Simulation summary

crystal, space group, system, theory, result, experimental value
Ni3Ga4Al3, "Im-3m, no. 229", -, DFT-r2SCAN, mass density 6.20 g/cm3; E_compound − E_competing phases 55 meV/atom; cohesive energy per atom 3.98 eV atom⁻¹; density of states at the Fermi level 0.25 per eV per atom, -
BeAuF3, "I2_12_12_1, no. 24", -, DFT-r2SCAN, mass density 6.56 g/cm3; cohesive energy per atom 4.29 eV atom⁻¹, -
cubic potassium calcium fluoride, -, -, r2SCAN+rVV10, mass density 2.66 g/cm3; E_compound − E_competing phases 41 meV/atom; cohesive energy per atom 4.88 eV atom⁻¹, "KCaF3 (Pnma): density = 2.67 g/cm³ (single crystal, laser host, lightly Yb-doped)"
ordered Mg0.5Zn0.5P, "P4/mmm, no. 123", -, DFT-r2SCAN, mass density 3.64 g/cm3; E_compound − E_competing phases 476 meV/atom; cohesive energy per atom 2.55 eV atom⁻¹; density of states at the Fermi level 0.59 per eV per atom, -
ordered Hf0.5Zr0.5N, "P6_3/mmc, no. 194", -, DFT-r2SCAN, mass density 10.45 g/cm3; cohesive energy per atom 7.32 eV atom⁻¹; density of states at the Fermi level 0.147 per eV per atom, -
Li13Pb3, "R-3m, no. 166", -, DFT-r2SCAN, mass density 3.89 g/cm3; cohesive energy per atom 2.11 eV atom⁻¹; density of states at the Fermi level 0.35 per eV per atom, -
RuSb, "P6/mmm, no. 191", -, DFT-r2SCAN, mass density 9.53 g/cm3; E_compound − E_competing phases 257 meV/atom; cohesive energy per atom 4.38 eV atom⁻¹; density of states at the Fermi level 0.78 per eV per atom, -
YNiAl2, "Cmcm, no. 63", -, DFT-r2SCAN, mass density 4.72 g/cm3; E_compound − E_competing phases -39 meV/atom; cohesive energy per atom 4.67 eV atom⁻¹; density of states at the Fermi level 0.38 per eV per atom, -
trisodium phosphate (Na3PO4), "P-43n, no. 218", -, DFT-r2SCAN, mass density 2.66 g/cm3; cohesive energy per atom 4.57 eV atom⁻¹, Na3PO4 (P-421c): cohesive energy = 3550.7 kJ/mol (enthalpy of atomisation at 298 K)
zirconium silicon selenide (ZrSiSe), "P4/nmm, no. 129", -, DFT-PBEsol, mass density 6.10 g/cm3; density of states at the Fermi level 0.13 per eV per atom, "density = 5.98 g/cm³ (tetragonal, X-ray density)"
Ba2LaSbO6, "C2/m, no. 12", -, DFT-r2SCAN, mass density 6.49 g/cm3; E_compound − E_competing phases -78 meV/atom; cohesive energy per atom 5.62 eV atom⁻¹, -
silver aluminum selenide (AgAlSe2), "P-4m2, no. 115", -, r2SCAN+rVV10, mass density 5.01 g/cm3; E_compound − E_competing phases 36 meV/atom; cohesive energy per atom 3.75 eV atom⁻¹, "AgAlSe2 (chalcopyrite, I-42d): density = 5.07 g/cm³ (X-ray)"
BaSb2Te2S2, "P-1, no. 2", -, DFT-r2SCAN, mass density 4.78 g/cm3; cohesive energy per atom 3.36 eV atom⁻¹, -
beta-germanium telluride, -, -, rev-vdW-DF2, mass density 6.21 g/cm3; E_compound − E_competing phases 16 meV/atom, density = 6.14 g/cm³ (halite)
AgSnBSe4, Pc, -, r2SCAN+rVV10, mass density 5.41 g/cm3; cohesive energy per atom 3.64 eV atom⁻¹, -
InSn, Pmmm, -, DFT-r2SCAN, mass density 7.14 g/cm3; cohesive energy per atom 2.76 eV atom⁻¹; density of states at the Fermi level 0.56 per eV per atom, -
calcium titanate (CaTiO3), "R-3, no. 148", treated as non-magnetic, DFT-r2SCAN, mass density 3.73 g/cm3; cohesive energy per atom 6.46 eV atom⁻¹, "CaTiO3 (perovskite, Pnma): density = 4.01 g/cm³ (from specific gravity)"
K2LiVO4, P21/m, -, DFT-r2SCAN, mass density 2.84 g/cm3; cohesive energy per atom 4.86 eV atom⁻¹, -
Hg2MoO4, Pnna, no spin, r2SCAN+rVV10, mass density 7.35 g/cm3; cohesive energy per atom 4.03 eV atom⁻¹, -
lithium orthoniobate (Li3NbO4), "C2/m, no. 12", -, r2SCAN+rVV10, mass density 3.48 g/cm3; cohesive energy per atom 5.51 eV atom⁻¹, -
Mg3Cu2Sn3, "Cmmm, no. 65", -, DFT-r2SCAN, mass density 5.55 g/cm3; cohesive energy per atom 2.90 eV atom⁻¹; density of states at the Fermi level 0.304 per eV per atom, -
Sc3Ir2Si3, Cmcm, -, DFT-r2SCAN, mass density 7.51 g/cm3; E_compound − E_competing phases 40 meV/atom; cohesive energy per atom 6.15 eV atom⁻¹; density of states at the Fermi level 0.41 per eV per atom, -
CuBe2GaS4, "I-4, no. 82", -, DFT-r2SCAN, mass density 3.55 g/cm3; E_compound − E_competing phases 16 meV/atom; cohesive energy per atom 4.22 eV atom⁻¹, -
NaThRuH6, "F-43m, no. 216", -, DFT-PBEsol, mass density 6.73 g/cm3; density of states at the Fermi level 0.24 per eV per atom, -
Ra2NiCl6, Fm-3m, -, r2SCAN+rVV10, mass density 5.31 g/cm3; E_compound − E_competing phases -16 meV/atom; cohesive energy per atom 4.17 eV atom⁻¹, -
Cu2ZnIn, "Pnma, no. 62", -, DFT-r2SCAN, mass density 8.72 g/cm3; E_compound − E_competing phases 59 meV/atom; cohesive energy per atom 2.94 eV atom⁻¹; density of states at the Fermi level 0.23 per eV per atom, -
Sc2NCl2, P-3m1, -, r2SCAN+rVV10, mass density 3.40 g/cm3; E_compound − E_competing phases -42 meV/atom; cohesive energy per atom 5.51 eV atom⁻¹; density of states at the Fermi level 0.28 per eV per atom, -
K2CaI2F2, I4/mmm, -, optB86b-vdW, mass density 3.58 g/cm3, -
CuPt-ordered Ga0.5Al0.5As, -, -, DFT-r2SCAN, mass density 4.48 g/cm3; E_compound − E_competing phases 3 meV/atom; cohesive energy per atom 3.58 eV atom⁻¹, -
Cs3Pb2F7, Pnma, -, DFT-r2SCAN, mass density 5.54 g/cm3; E_compound − E_competing phases 3 meV/atom; cohesive energy per atom 3.88 eV atom⁻¹, -
zinc selenate (ZnSeO4), "Pnma, no. 62", -, r2SCAN+rVV10, mass density 4.72 g/cm3; E_compound − E_competing phases -42 meV/atom; cohesive energy per atom 3.71 eV atom⁻¹, -
La3NiCl3, Pm-3m, -, r2SCAN+rVV10, mass density 4.84 g/cm3; cohesive energy per atom 4.80 eV atom⁻¹; density of states at the Fermi level 1.146 per eV per atom, -